HISS gives a near-interfacial H_i defect in the a-HfO$_2$/single-layer WSe$_2$ heterostructure (0.3 Å into the monolayer WSe2 from interface 1, bonded to 1 O at charge +1, bonded to 1 Hf at charge -1) (remark: one site in one model; shallow levels aren't counted; its depth differs with its charge) a stable charge with the Fermi level at the VBM of monolayer WSe2 of 1 e and a stable charge with the Fermi level at the CBM of monolayer WSe2 of -1 e.